Computed values

Compound	System	Functional	Remark	Ionization energy of occupied level 20, counted from the highest, degenerate levels grouped [eV]	Ionization energy of occupied level 21, counted from the highest, degenerate levels grouped [eV]	Ionization energy of occupied level 22, counted from the highest, degenerate levels grouped [eV]	Ionization energy of occupied level 23, counted from the highest, degenerate levels grouped [eV]	Ionization energy of occupied level 24, counted from the highest, degenerate levels grouped [eV]	Ionization energy of occupied level 25, counted from the highest, degenerate levels grouped [eV]
gaseous Ge(dmae)2	name: bis(2-dimethylaminoethoxo)germanium	G0W0@ωB97X-D3(BJ)//ωB97X-D3(BJ)	not checked against measurements	20.9	23.2	23.4	28.5	28.6	29.5